{"formula": "reaction Mo(acac)3(g) + 0.4688 AlH3(N(CH3)3)(g) → Mo(s) + 0.4688 AlH3(g) + 51/16 CH2CCHCCH(g) + 0.4688 HCN(g) + 6 H2O(g)", "case": "acac: acetylacetonate", "xc": "optB88-vdW//rev-vdW-DF2", "remark": "this method missed its lab check, putting depositions too far uphill", "electronic reaction energy [eV]": 15.49, "reaction free energy with each gas at 1 bar (200 °C) [eV]": 7.60, "reaction free energy with each gas at 1 bar (300 °C) [eV]": 6.12, "reaction free energy with each gas at 1 bar (400 °C) [eV]": 4.65}
{"formula": "reaction RuCp2(g) + 2 HCHO(g) → Ru(s) + 5 C2H2(g) + 2 CO(g) + 2 H2(g)", "xc": "optB88-vdW//rev-vdW-DF2", "remark": "this method missed its lab check, putting depositions too far uphill", "electronic reaction energy [eV]": 10.91, "reaction free energy with each gas at 1 bar (200 °C) [eV]": 5.55, "reaction free energy with each gas at 1 bar (300 °C) [eV]": 4.59, "reaction free energy with each gas at 1 bar (400 °C) [eV]": 3.63}
{"formula": "the reaction Rh(EtCp)(chd)(g) + 13 O2(g) → Rh(s) + 13 CO2(g) + 17/2 H2(g)", "case": "chd: 1,3-cyclohexadiene", "xc": "rev-vdW-DF2", "remark": "this method missed its lab check, putting depositions too far uphill", "electronic reaction energy [eV]": -50.99, "reaction free energy with each gas at 1 bar (200 °C) [eV]": -56.24, "reaction free energy with each gas at 1 bar (300 °C) [eV]": -57.08, "reaction free energy with each gas at 1 bar (400 °C) [eV]": -57.96}
{"formula": "reaction Ir(Me-amd)(CO)2(g) + 1/2 H2O2(g) → Ir(s) + CH3NC(CH3)NCH2(g) + 2 CO(g) + H2O(g)", "case": "Me-amd: N,N'-dimethylacetamidinate", "xc": "RPBE//rev-vdW-DF2", "remark": "this method missed its lab check, putting depositions too far uphill", "electronic reaction energy [eV]": 0.79, "reaction free energy with each gas at 1 bar (200 °C) [eV]": -1.10, "reaction free energy with each gas at 1 bar (300 °C) [eV]": -1.45, "reaction free energy with each gas at 1 bar (400 °C) [eV]": -1.79}